According to r2SCAN, MgZnPb2As4 (space group I-4) (+1.2% uniaxial strain along [100]) (remark: without LO-TO splitting) has an ω_max(Γ) of 299 cm⁻¹.
According to PBEsol, intermetallic ZnLa2 (space group P4/mmm) (remark: without LO-TO splitting) has an ω_max(Γ) of 124 cm⁻¹.
At the PBEsol level, Zr3N2 (space group R-3m) (-2.4% uniaxial strain along [1-100]) (remark: without LO-TO splitting) shows an ω_max(Γ) of 517 cm⁻¹.
According to r2SCAN, InGa4P2Sb3 (space group R3m) (remark: without LO-TO splitting) has an ω_max(Γ) of 354 cm⁻¹.